diffusion of the N vacancy along the Σ17 (410)[001] symmetric tilt grain boundary in rock-salt TiN / PBEsol (remark: not checked against measurements) / segregation energy from the same defect in bulk TiN (negative if bound): 0.13 eV